{"formula": "monoclinic PdPt3Ni6", "sg": "Pm, No. 6", "xc": "HISS", "total magnetic moment per atom [μB/atom]": 0.81}
{"formula": "monoclinic Bi3SbSe3Te3", "sg": "Cm, No. 8", "case": "Hf dopant on a Bi site (site 2 of 3), 1 of 9 replaced", "xc": "r2SCAN+D3(BJ)", "unit cell dimension a [Å]": 7.481, "unit-cell edge length b [Å]": 4.209, "c-axis lattice parameter [Å]": 19.85, "average of the 6 shortest interatomic distances from the doping site [Å]": 2.820, "change in average atomic volume [%]": -0.793}
{"formula": "triclinic Au2Cu13", "sg": "P-1, No. 2", "xc": "DFT-r2SCAN", "enthalpy of formation [eV per atom]": 0.00}
{"formula": "Ca2Rh2SiGeN2", "sg": "P21/m", "xc": "HSE03", "DOS near E_F (about ±0.4 eV) [states/eV per atom]": 0.157}